Computed values

According to rev-vdW-DF2 with HSE06 band edges, the boron interstitial in cubic strontium titanate in Pm3̄m, cubic (with the pure elements as reservoirs) (remark: a lower state may be missing; not checked against measurements) has a defect formation energy with E_F halfway between the VBM and CBM of -2.76 eV and an equilibrium charge state for a mid-gap Fermi level of 3 e. At the dielectric-dependent range-separated hybrid r2SCAN level, a vacancy of W in free-standing monolayer WSSe (Janus 2H) (remark: such values missed their lab check) shows a (-/2-) defect level above the top of the valence band of 2.48 eV, a (-/2-) defect level below the bottom of the conduction band of 0.29 eV and an ε(-1/-2) − E_vac of -3.64 eV.